Task: estimate the LDA result for wurtzite-type AlN with scandium substituted on 25% of the cation sites ((0001) film, biaxial strain ε = +1%, one Al36Sc12N48 quasirandom cell, no domain walls) (remark: not checked against measurements).
Answer: e33 2.87 C/m2, e31 -0.77 C/m2, e15 -0.22 C/m2 and clamped-film piezoelectric coefficient e31,f -2.68 C/m2

Q: What does B3LYP-D4/C-PCM give for the transition state in the aqueous cleavage of the Si-O bond of Si(CH3)3-OSiH3 (a cluster model of a low-k organosilicate) by HCl (3 further explicit waters, etchant at 1 mol/L, its parts already together, direct path with no adduct; at this point: Si-Cl forms, Si-O breaks and 2 H transfers)?
A: The Si–O(leaving group) distance is 1.998 Å, the magnitude of the unstable-mode frequency is 95 cm⁻¹, the incipient Si–Cl bond length is 2.576 Å and the angle between the forming bond and the leaving-group bond is 176 deg.

Task: estimate the RPBE on rev-vdW-DF2 geometries result for one Fe atom on a free-standing 1H-TaS2 monolayer with a top-bottom S vacancy pair at the closest possible separation (remark: the same calculation in r2SCAN+rVV10 missed its lab check).
Answer: binding energy at the most stable site, relative to the free atom (positive = bound) 3.87 eV, saddle-point energy for permeation relative to the free atom -2.03 eV, energy at the most stable site relative to an adatom on the pristine sheet -0.32 eV and energy of the penetration transition state referenced to the adatom on the pristine sheet 1.52 eV

Q: What does r²SCAN ΔSCF on r²SCAN+rVV10 geometries give for an S atom (in CH4O2S, which has no bond to the surface; bonded to 2 O and C) of reacted MeSO3H (split into CH4O2S (with no bond to the surface) and O (on Si)) on Si(100)-(2×1) slab with one OH at the same end of every dimer in a row and one H at the opposite end (adsorption density 0.85 nm⁻²) (remark: its lab check passed, but had no case like this; other products may be lower)?
A: The S 2p3/2 core ionization energy (relative to the vacuum level of the surface with no adsorbate, calibrated using one experimental peak) is 170.75 eV.

Q: What does RPBE + transition-state theory with r²SCAN vibrations give for a native Pt interstitial in PtAl (P213) (remark: the same calculation in r2SCAN missed its lab check on diffusion in compounds)?
A: The base-10 logarithm of the defect diffusivity in cm²/s at 300 °C is -10.0.

Task: estimate the r²SCAN on HSE06 geometries result for a F substitutional on C in β-SiC (3C polytype, charge +2, spin 1/2, about C3v symmetry, nucleus: F with 1 Si at 1.82 Å, part of the defect, 2.35 Å from the atom with the most spin) (remark: probably depends on the cell's size; in a test radical the isotropic part was over 25% off the all-electron value).
Answer: isotropic part of the fluorine-19 hyperfine coupling 1032 MHz and ¹⁹F axial hyperfine parameter (A∥ − a_iso)/2 4.60 MHz

Task: estimate the HSE06 on r²SCAN geometries (VASP) result for Sn on P's site at the intrinsic stacking fault on (111) in AlP (F-43m) (q = -1, with respect to the same defect in the bulk on the polar fault's low-energy side) (remark: not checked against measurements; uncertain by about 0.005 eV from the potential step across the fault).
Answer: relative defect energy ΔE at a hexagonal (h) site 0.4 Å from the fault mid-plane towards the anion-polar face -0.013 eV, E_site at d = 2.8 Å from the fault center (cation-face side, hexagonal layer) 0.036 eV and segregation energy E_seg (negative if favorable) in locally cubic stacking, 3.6 Å from the fault center on the anion-face side -0.018 eV

Task: estimate the ωB97M-V//ωB97X-D3(BJ) result for the gas-phase dissociative ionization e⁻ + InMe2(O2CH) → InMe(O2CH) + CH3⁺ + 2 e⁻ (remark: not checked against measurements).
Answer: thermochemical threshold at 0 K 12.55 eV

Task: estimate the PBE0-D3(BJ)/SMD//B3LYP-D4 result for the aqueous reaction HOOCCOOH + Ta(O)(OH)2(OTa(O)(OH)2) → Ta(O)(OH)2(OC(O)(C(O)(OH))) + Ta(O)(OH)3 (undissociated molecules at 1 mol/L in pure water, no explicit solvent) (remark: checked against only a few measurements).
Answer: ΔG of reaction (25 °C) 17.1 kJ/mol

Q: What does RPBE//rev-vdW-DF2 give for the reaction Si2H6* → SiH3SiH2* + H* on Si-terminated C49-TiSi2(021) (axes a < c < b) (remark: not checked against measurements)?
A: The surface reaction energy ΔE, each adsorbate in its own cell is -0.91 eV.

Q: What does PBEsol ΔSCF on r²SCAN+rVV10 geometries give for a Mg atom (in C5H5Mg; bonded to 5 C, and to 2 Ru and Al of the surface) of reacted MgCp2 (split into C5H5Mg (on Al and Ru) and C5H5 (on Ru)) on bare (110) face of RuAl (adsorption density 1.00 nm⁻²) (remark: its lab check passed, but had no case like this; its calibration, in a metal, may not carry over; other products may be lower)?
A: The Mg 2p3/2 BE (vs. EF, one-point calibration to experiment) is 49.48 eV.

Task: estimate the r²SCAN+rVV10 on rescaled rev-vdW-DF2 geometries result for one iodine atom incorporated in MnP-type RhSi at the silicon lattice site 1.4 Å below the (011) surface terminated by silicon (lattice constants ordered b < a < c) (remark: the same calculation in rev-vdW-DF2 missed its lab check on pure metals; metastable, as the impurity lies over 1 eV lower away from the site; reference state: a whole plane shifted sideways, so it may depend on the slab's size).
Answer: E_segr from a like site at 4.2 Å depth to this site (negative if exothermic) -0.13 eV

Q: What does r²SCAN+rVV10 give for one HF molecule in phosphosilicate glass (P/Si molar ratio 0.125, simulated as Si32P4O74) (diffusion bottleneck of a single cell, in an Si7O7 ring, centered 2.52 Å from the closest atom of the guest-free glass, closest contact d(H–O) = 1.80 Å) (remark: the glass is a bond-switching model)?
A: The jump length across the barrier is 2.7 Å, the largest shift in position of a glass atom from before to after the hop is 0.1 Å, the ETS − E(shallower site) for that single hop at coarser settings is 0.08 eV and the hopping barrier for that one jump from its deeper minimum, using coarser settings is 0.18 eV.

Task: estimate the HSE06 on r²SCAN+rVV10 geometries result for Zn/Nb co-doped zinc-blende GaN (16.7% Zn and 8.33% Nb, as fractions of cation sites) (unstressed, disorder represented by a single Ga36Zn8Nb4N48 quasirandom cell) (remark: not checked against measurements).
Answer: VBO vs. wurtzite phase, anion-site alignment 0.28 eV and CBM relative to wurtzite CBM (aligned at the anions) -0.48 eV

Q: What does RPBE//rev-vdW-DF2 give for RuO2 adsorbed on Ru(0001) with an C precoverage of 3.9 nm⁻² (periodic surface cell of 1.02 square nanometres) (remark: the same calculation in rev-vdW-DF2 missed its lab check on clean surfaces; the search may have missed a lower arrangement of the layer)?
A: The chemisorption or physisorption energy (negative if bound) is -3.50 eV and the adsorption energy penalty vs. the clean surface (positive = weaker binding) is 0.04 eV.

Q: What does r²SCAN+rVV10 give for a full inhibitor layer of (dimethylamino)trimethylsilane (bound by SiMe3(NMe2) → SiC5H14N* + ½ H2) on clean Cu(111) (1.48 nm² supercell, coverage of 2.7 molecules/nm²) (remark: the full layer is unfavourable at 200 °C and 100 Pa; the full layer's count is a toss-up; this layer may not form)?
A: The Φ is 3.09 eV.